Calculated properties

Q: What does DFT-PBEsol give for cubic Os2FeSn (Fm-3m, No. 225)?
A: The energy of formation is 0.40 eV/atom.

Task: estimate the DFT-PBE result for trigonal FeRhAsBi (P3m1, No. 156) (remark: not the ground state).
Answer: density of states within about 0.2 eV of the Fermi level 1.118 states/eV per atom, mean Fermi velocity 2.945 10⁵ m/s, spin polarisation near the Fermi level -43.04 % and largest spin moment on one atom 1.964 μB

Task: estimate the DFT (LDA) result for monoclinic Ta2Nb2AsBi3 (C2, No. 5) ((001)-plane biaxial strain: -1%).
Answer: calculated band gap 0.00 eV

Q: What does DFT-PBEsol give for monoclinic tungsten triselenide (P21/c, No. 14)?
A: The density is 7.754 g/cm³, the mean distance to the nearest neighbour is 2.396 Å, the lattice constant a is 6.268 Å, the lattice constant b is 6.189 Å, the lattice constant c is 9.344 Å and the β of the conventional cell is 96.17 °.

As measured, GaTe (P63/mmc) has a = 4.02, c = 16.71 Å (hexagonal, layered). As measured, GaTe (monoclinic, C2/m) has a density of 5.44 g/cm³.
Q: What does rev-vdW-DF2 give for h-gallium telluride?
A: The density is 5.327 g/cm³, the mean distance to the nearest neighbour is 2.572 Å, the lattice constant a is 4.102 Å, the lattice constant c is 16.89 Å and the shortest distance from Ga to another atom is 2.451 Å.

Q: What does DFT-PBEsol give for trigonal CdZnO2 (P3m1, No. 156)?
A: The lattice constant a is 3.379 Å, the lattice constant c is 5.637 Å, the density is 6.249 g/cm³, the mean distance to the nearest neighbour is 2.018 Å, the shortest distance from Zn to its first shell of neighbours is 1.939 Å and the longest distance from Zn to its first shell of neighbours is 2.033 Å.

Task: estimate the DFT-r2SCAN result for VWO5 (Amm2).
Answer: density of states within about 0.2 eV of the Fermi level 0.212 states/eV per atom, spin polarisation near the Fermi level 84.85 % and largest spin moment on one atom 0.915 μB

Q: What does DFT (LDA) give for spinel Y2CdS4 ((001)-plane biaxial strain: -0.5%)?
A: The hole mass (harmonic mean over directions) is 0.460 m_e, the energy relative to the unstrained cell is 0.214 meV/atom and the mean in-plane stress, positive in tension is -0.306 GPa.

Q: What does PET-OMat-S (machine-learned potential) give for SrNi5 (P6/mmm)?
A: The bulk modulus is 114 GPa.

Task: estimate the DFT-PBE result for Ni4GeSi3 (Pm).
Answer: shortest distance from Ge to its first shell of neighbours 2.354 Å and longest distance from Ge to its first shell of neighbours 2.745 Å

Task: estimate the DFT-PBE result for SnAl2HfO6 (P4/mmm).
Answer: density 7.227 g/cm³, mean distance to the nearest neighbour 1.993 Å, lattice constant a 3.701 Å, lattice constant c 7.501 Å and mean distance from the Sn site to its 12 nearest neighbours 2.764 Å

Q: What does DFT-r2SCAN give for CdZnS2 (P-4m2) (on the lattice of CdZnSe2)?
A: The lowest optical phonon at the zone centre (negative if imaginary) is 72.24 cm⁻¹.